Calculated properties

(1 0 1)-oriented tetragonal Rh1 Ru4 Ti5 surface (No. 123), 12.0 Å thick
functional: GGA-PBEsol
work function φ: 3.8 eV

(1 1 0)-oriented orthorhombic Pt3 Rh1 V2 surface (No. 25), 6.6 Å thick
functional: WC
work function φ: 5.1 eV

RuBiSb (P21/c), (010) surface, 10.2 Å film
functional: HSE06
work function φ: 4.6 eV

(1 0 0)-oriented tetragonal Hf2 In5 surface (No. 127), 15.3 Å thick
functional: HSE06
work function φ: 3.8 eV

(1 0 0)-oriented tetragonal Mo1 N1 Ti1 surface (No. 129), 4.6 Å thick
functional: r²SCAN
work function φ: 3.6 eV

(10-10)-oriented trigonal Ir1 Ru2 Sc3 surface (No. 164), 3.9 Å thick
functional: HSEsol
work function φ: 2.7 eV

monoclinic Hf1 Se8 V2 Zr1 (No. 12), sheet, 2-layer
functional: r2SCAN+D3(BJ)
work function φ: 5.8 eV

(0 0 1)-oriented tetragonal Np1 S2 surface (No. 129), 14.9 Å thick
functional: HSE06
work function φ: 5.2 eV

Au2 Ge2 Sr3, (001) film, approximately 14 Å thick, indexed in the ordered unit cell, with Ca on the outermost Sr sites
functional: GGA-PBEsol
work function φ: 3.4 eV

(11-20)-oriented trigonal Al2 C2 V3 W1 surface (No. 156), 7.3 Å thick
functional: r2SCAN+SOC
work function φ: 3.9 eV

(1 0 0)-oriented tetragonal Al3 Ir1 surface (No. 136), 6.5 Å thick
functional: HSE06
work function φ: 4.4 eV

(11-20)-oriented rhombohedral Al1 C1 Mo2 surface (No. 160), 7.5 Å thick
functional: HISS
work function φ: 3.8 eV

(1 1 0)-oriented orthorhombic Ag1 La2 Mg4 Pt1 surface (No. 38), 7.8 Å thick
functional: GGA-PBEsol
work function φ: 3.5 eV

(1 1 0)-oriented cubic Cu1 La1 Ru1 Y1 surface (No. 216), 12.2 Å thick
functional: HSE06
work function φ: 3.0 eV

(0 1 0)-oriented monoclinic As1 Pd2 Te1 surface (No. 14), 16.1 Å thick
functional: HSE06
work function φ: 5.1 eV

(11-20)-oriented rhombohedral La2 Sb1 Se1 surface (No. 166), 8.9 Å thick
functional: r²SCAN
work function φ: 3.0 eV

(11-20)-oriented rhombohedral P4 Sn3 surface (No. 166), 6.1 Å thick
functional: r2SCAN+D3(BJ)-ATM
work function φ: 4.4 eV

(0 1 0)-oriented monoclinic Au1 Ca2 Ge2 surface (No. 12), 4.4 Å thick
functional: HSE06
work function φ: 3.0 eV

(1 0 0)-oriented tetragonal In3 Ni1 surface (No. 136), 6.8 Å thick
functional: GGA-PBEsol
work function φ: 4.2 eV

(1 0 0)-oriented monoclinic Au1 Pd5 surface (No. 12), 6.8 Å thick
functional: r²SCAN
work function φ: 5.3 eV

WPd4Au (Pmmm), (110) surface, 9.1 Å film
functional: r2SCAN+D3(BJ)-ATM+SOC
work function φ: 5.0 eV

PdAg2GaF6 (P-1), (110) surface, 6.5 Å film
functional: LDA
work function φ: 7.0 eV

(1 0 0)-oriented tetragonal B2 Ta2 W1 surface (No. 127), 9.1 Å thick
functional: r²SCAN
work function φ: 4.2 eV

Ti4SnBiN2 (P-6m2), (11-20) surface, 6.4 Å film
functional: GGA-PBEsol
work function φ: 3.8 eV

V5Mo3 (P4/mmm), (110) surface, 4.3 Å film
functional: GGA-PBEsol
work function φ: 4.7 eV

(0 0 1)-oriented orthorhombic Hf3 In1 Ti1 surface (No. 63), 8.7 Å thick
functional: HSE06
work function φ: 4.0 eV

Pt5Cu (P4/mmm), (110) surface, 5.8 Å film
functional: vdW-DF3-opt2
work function φ: 5.8 eV

Au1 In1 Pd2 Sn2, (10-10) film, ~12 Å thick, indexed on the ordered crystal's axes
functional: rev-vdW-DF2
work function φ: 4.5 eV

(1 0 0)-oriented tetragonal Cu1 Ge1 Si1 Ti1 surface (No. 129), 5.4 Å thick
functional: LDA
work function φ: 4.6 eV

(1 1 0)-oriented tetragonal Ge1 Ru5 Si4 surface (No. 123), 6.2 Å thick
functional: GGA-PBEsol
work function φ: 5.0 eV

(1 1 0)-oriented B2 TiRu surface, 8.6 Å thick
functional: GGA-PBEsol
work function φ: 4.7 eV

WMoC (P-3m1), (10-10) surface, 7.9 Å film
functional: GGA-PBEsol
work function φ: 3.9 eV